Computed values

[LDA on r²SCAN+rVV10 geometries] slab model of the tetragonal ZrO2 (001) surface (P42/nmc, free-standing, 4 cation layers), indexed on a 3.6 × 3.6 × 5.2 Å cell, with 2 H2O taken up on each face per 26 Å² cell (remark: not checked against measurements; the film left that phase as it relaxed, and what it became depends on the search): slab energy in excess of the bulk crystal and free H2O at 0 K, divided by the total area of both surfaces = -0.684 J/m², excess energy over the bulk monoclinic (P21/c) polymorph and free H2O molecules at 0 K = -221.2 meV per cation
[PBEsol on r²SCAN+rVV10 geometries] unsupported 6-cation-layer (001) slab cleaved from ferroelectric o-HfO2 (Pca21), polar axis c, 1×2 cell, with 3 × (F⁻ added on the positive face and O replaced by F on the negative face) per 52 Å² cell (remark: not checked against measurements; includes the effect of the field from its faces' net charge; it may have no barrier to the lower form; only metastable): area-normalized excess energy ΔE/2A (average of both faces, relative to the crystal and free HF and H2O at 0 K) = 0.551 J/m², energy with respect to the bulk monoclinic (P21/c) phase and isolated HF and H2O molecules at 0 K = 210.2 meV per cation
[r²SCAN+rVV10] a free-standing (011) film of 8 cation layers cut from polar orthorhombic (Pca21) Hf0.5Zr0.5O2, polar axis c, Hf and Zr in alternate planes, with 3 × (O replaced by NH) on each face per 37 Å² cell (remark: not checked against measurements; includes the effect of the field from its faces' net charge; it may have no barrier to the lower form; only metastable): area-normalized excess energy ΔE/2A (average of both faces, relative to the crystal and free NH3 and H2O at 0 K) = 3.314 J/m², energy with respect to the bulk monoclinic (P21/c) phase and isolated NH3 and H2O molecules at 0 K = 1007.9 meV per cation, relative energy (vs. this slab's lowest-energy structure found) = 9 meV per cation